## the reaction Co(iPr-dad)2* → Co(iPr-dad)* + iPr-dad* on Co/Si-terminated CoSi(100) precovered with 3.8 I per nm², 1.56 nm² cell, iPr-dad: 1,4-diisopropyl-1,4-diazabutadiene
rev-vdW-DF2 results
remark: the barrier may be too high, as the path starts above the reactants' lowest state; the search may have missed a lower arrangement of the layer; a lower path may have been missed; DFT didn't follow the whole path
cobalt-carbon distance in the activated complex (bond being broken): 2.88 Å
ν‡ (magnitude of the imaginary frequency, fixed slab): 55 1/cm
q$_{Bader}$(ads) at the TS: -0.76 e
E$_{ZPE}$(TS) − E$_{ZPE}$(IS): -0.13 eV